- wurtzite aluminum nitride, Y-on-Al substitution, charge +1, spin 1/2, about Cs symmetry, nucleus: Al with 4 N at 1.85 to 1.91 Å, 1.91 Å from the atom with the most spin, mean of 2 alike: HSE (remark: the isotropic part lacks core polarization) smallest-magnitude principal component of A(²⁷Al) -25.0 MHz, principal ²⁷Al hyperfine coupling of second-largest magnitude -27.0 MHz, largest-magnitude principal value of the ²⁷Al hyperfine tensor -27.5 MHz
- bond-breaking step (CH3)3CNH2* → CH3C(CH2)(CH3)NH2* + H* on fluorine-precovered rhodium (111), 9.9 F nm⁻², in-plane cell area 1.01 nm²: rev-vdW-DF2 (remark: this method missed its lab check on clean surfaces' barriers) activation energy from the adsorbed reactant 0.58 eV, transition-state destabilisation relative to the clean surface, both energies referenced to the gas (positive = less stable) -1.01 eV
- bare α-Al2O3(0001), band of the symmetric C-H stretch of CH3 bonded to Si (2 modes per cell) at the reacting site after the step SiMe2(NMe2)2 → SiMe2(NMe2)* + NMe2*, 1.4 nm² cell: r²SCAN+rVV10 (remark: such values missed their lab check in r2SCAN+rVV10; other bonds also changed, which the equation doesn't show; the product may have lower forms) harmonic frequency ω of the band's lowest-frequency mode 2986 cm^-1, highest harmonic frequency in the band 3014 cm^-1, harmonic vibrational frequency for an electric field normal to the surface 3008 cm^-1, harmonic frequency for in-plane polarization 2987 cm^-1
- single Ag adatom on uncoated InP(110): HSE06+D3(BJ)//r²SCAN+rVV10 (remark: the same calculation in r2SCAN+rVV10 missed its lab check on metal adatoms) E_ads (vs. isolated atom, negative = bound) -1.785 eV
- one Ne atom on free-standing graphene with a trivacancy: HSE06-D3(BJ) on r²SCAN+rVV10 geometries (remark: r2SCAN+rVV10 missed its lab check on the few such cases measured; assumes that the spin changes freely; partly strain, at r2SCAN+rVV10's lattice constant) diffusion barrier through the sheet, starting from the physisorption site 2.88 eV
- cyclo[CH2CH2CH2CH2CH2CH2CH2CH]* → cyclo[CH2CH2CH2CH2CH2CH2CHCH]* + H* on the Al/Cu-terminated η2-CuAl(001) surface (axes b < c < a): rev-vdW-DF2 transition-state C–H bond length for the bond being broken 1.90 Å, absolute value of the transition-state imaginary frequency, frozen slab 250 cm^-1, net adsorbate charge at the transition state from Bader analysis -0.81 e, ZPE correction to the forward barrier -0.13 eV
- Ag (Fm-3m), La migration by the vacancy mechanism, on Ag's site, paired with a vacancy of Ag: r²SCAN Bader charge on La in the most stable configuration 1.52 e, m_La, lowest-energy state 0 μ_B, relaxation volume in the lowest-energy state 11.8 Å³, shortest La–Ag interatomic distance in the most stable configuration 2.94 Å
- the aqueous cleavage of the Si-H bond of Si(OSiH3)(SiH3)2-H (a cluster model of silicon's native oxide) by HF2⁻ with NH4⁺, 3 further explicit waters, etchant at 1 mol/L, its parts already together, associative path: PBE0-D3(BJ)/SMD//B3LYP-D4 (remark: this method missed its lab check; the change with temperature is unreliable) decadic logarithm of the Eyring–Polanyi rate per bond in s⁻¹ at 80 °C with the pre-formed etchant complex at 1 mol dm⁻³ 2.2
- anatase titania, Cu-on-Ti substitution, μ_tot(q = +1) = 4 μB, μ_tot(q = 0) = 3 μB: DD-r²SCAN (remark: the same atoms are lower as another defect; from an extrapolated curve; such barriers missed their lab check, and real ones can be far lower) classical barrier for electron capture at charge state +1 (configuration-coordinate diagram) 1.12 eV, E_b (Marcus), electron capture, q = +1 0.76 eV
- clean Cu2O(111) slab, C atom (bonded to 3 H and N; one of 6 alike) of intact adsorbed HfCp(NMe2)3, at a coverage of 0.81/nm²: r²SCAN ΔSCF on r²SCAN+rVV10 geometries (remark: its lab check passed, but had no case like this; another termination may be more stable; the surface is metastable, as it has a lower form; partly dissociated, with a bond stretched by over 18%) E_B(C 1s) (adsorbate-free surface E_vac = 0, calibrated to one experimental line) 290.23 eV
- interstitial Sr in phosphosilicate glass, one P to every eight Si, ensemble mean over amorphous models, lowest-energy site in each: HSE06 on r²SCAN geometries (remark: not checked against measurements; the glass is a bond-switching model; a charge between them is left out, as it didn't stay on the guest) E(+2/0) - E_VBM 4.21 eV
- H-saturated Si0.5Ge0.5(100)-(2×1) with one H per dimerized surface atom, band of the rock of CH3 bonded to N (mixed with the rock of CH3 bonded to C; the higher in wavenumber of 2 such; 3 modes per cell) at the reacting site after the step Si-H* + Hf(NEtMe)4 → Si-Hf(NEtMe)3* + HNEtMe, in-plane cell area of 1.2 nm²: rev-vdW-DF2 (remark: one random arrangement of the alloy; the product may have lower forms) intensity-weighted band centre (harmonic) 1201 cm^-1